First-principles data

- initially adsorbate-free p(2×2) asymmetric-dimer Si(100) slab with F added at an areal density of 13.5 nm⁻², one impact of a neutral 75 eV Ar atom, incident along the normal, aimed at a point 0.1 Å from the middle of the widest gap between the top atoms, on a line that passes 1.44 Å from F 0.5 Å below the top and 0.89 Å from Si 3.5 Å below the top, slab at 0 K: r²SCAN molecular dynamics (remark: not checked against measurements; the slab is thin for this impact; one trajectory, not a mean) kinetic energy of the SiF2 ejected from the front 0.61 eV, exit angle of the SiF2 ejected from the front (from the normal) 23 degrees, rotational and vibrational kinetic energy of the SiF2 ejected from the front (as it comes clear) 0.25 eV